First-principles data

ZrNi2Be [Pnma, No. 62] by DFT-r2SCAN → net magnetization 0.00 μ_B/atom
TiCo3Si2 [P6/mmm] by DFT-r2SCAN → net magnetization 0.09 μ_B/atom
LiC6I [P3, No. 143] by DFT-r2SCAN → net magnetization 0.00 μ_B/atom
Sr2SmNbO6 [P21/c] by DFT-r2SCAN (remark: 4f moments left out) → net magnetization 0.00 μ_B/atom
YPtCl7 [R3, No. 146] by r2SCAN+rVV10 → net magnetization 0.00 μ_B/atom
Be3Mn3S2O12 [Ia-3d, No. 230] by r2SCAN+U → net magnetization 0.00 μ_B/atom
NaCa3TiO5 [C2/m] by DFT-r2SCAN → net magnetization 0.00 μ_B/atom
RbAuS2 [P4/mbm, No. 127] by DFT-r2SCAN → net magnetization 0.00 μ_B/atom